Calculated properties

Formula	Space group	Case	Theory	Remark	Equilibrium activation energy of diffusion by vacancies, from its most stable site [eV]
Zr	P63/mmc	dissolved V	RPBE on r²SCAN geometries	the same calculation in r2SCAN missed its lab check on differences between solutes	2.66
Re (rhenium)	P6_3/mmc	solute Rh atoms	PBEsol on r²SCAN geometries	the same calculation in r2SCAN missed its lab check on differences between solutes	5.60
Hf (hafnium metal)	P6_3/mmc	solute Cd atoms	r2SCAN	this method missed its lab check on differences between solutes	3.47
Os (osmium)	P6_3/mmc	solute In atoms	RPBE on r²SCAN geometries	the same calculation in r2SCAN missed its lab check on differences between solutes	5.42
Rh	Fm-3m	dissolved Sc	r2SCAN	this method missed its lab check on differences between solutes	3.52
W (wolfram)	Pm-3n	solute Sc atoms	optB86b-vdW on r²SCAN geometries	the same calculation in r2SCAN missed its lab check on differences between solutes	6.38
Al (aluminium)	Fm-3m	solute Bi atoms	PBEsol on r²SCAN geometries	the same calculation in r2SCAN missed its lab check on differences between solutes	0.91
Ag (metallic silver)	Fm-3m	solute Os atoms	r2SCAN	this method missed its lab check on differences between solutes	2.15